DFT results

Crystal	Space group	Case	Functional	Remark	Result
Al7Ta6	-	(10-11)-oriented film, around 13 angstroms thick, outermost aluminum swapped out for germanium	HSE06	-	D(E) averaged from about 0.2 eV below to about 0.2 eV above EF 0.458 states/eV per atom
Al3AuLa3Si2(10-10) surface	P-62m, #189	6.2-Å-thick slab	r2SCAN	-	surface energy 0.9 J/m2
GaInCuTe4	P222, #16	-	MACE-MPA-0 (machine-learned potential)	-	mixing energy relative to CuGa2Te4 and CuIn2Te4 in the P-42m structure 3.094 meV atom⁻¹
In3Pd6Ag3AuNi2	Cm, #8	-	PBEsol	-	total magnetic moment per atom 0.1 μB per atom
IrBa3C3N3(0001) surface	P63/m, #176	5.7-Å-thick slab	HSE06	-	computed minimum direct energy gap 0.986 eV
MoTa4(001) surface	I4/mmm, #139	8.2-Å-thick slab	EAM (force field)	-	surface energy 2.3 J/m2
PbAu2Y2(100) surface	P42/mnm, #136	15.9-Å-thick slab	HSEsol	-	computed band gap Eg 0.0 eV
KGeF3	P21/m	-	PBEsol	-	formation enthalpy -2.5 eV/atom
ScLuLi4K2Sb4	C2/m, #12	-	MS1	doubtful: it includes the strain energy of another functional's geometry	formation enthalpy -0.7 eV/atom
SrAu2Zn2	I4/mmm	(100) surface, 6.3 Å film	r2SCAN	-	surface energy 0.9 J/m2
Ta5C2N3	Cm	-	vdW-DF-cx	-	D(E) averaged from about 0.4 eV below to about 0.4 eV above EF 0.460 states/eV per atom
ordered GaP0.375As0.375Sb0.25	Amm2, #38	Sn incorporated on the Ga sublattice (next to 4 As), substituted fraction x = 1/16	SevenNet-0 (machine-learned potential)	-	substitution energy 0.6 eV